[PBEsol] rhombohedral CrNbN2 (R-3m), at 10 GPa: lattice constant a = 3.013 Å, lattice constant c = 13.95 Å, density = 7.852 g/cm³, mean distance to the nearest neighbour = 2.063 Å, shortest distance from Cr to its first shell of neighbours = 2.032 Å, longest distance from Cr to its first shell of neighbours = 2.032 Å